Computed values

Task: estimate the r²SCAN+rVV10 result for SiHMe3 adsorbed on bare rutile TiO2(110) (adsorbed as the whole molecule, 0.87 per square nanometre) (remark: at best metastable, as a reacted form is lower in r2SCAN+rVV10).
Answer: shortest adsorbate–surface H–Ti distance 2.07 angstrom, largest Δr(Si–H) upon adsorption 0.028 angstrom and largest Δr(Si–C) upon adsorption -0.013 angstrom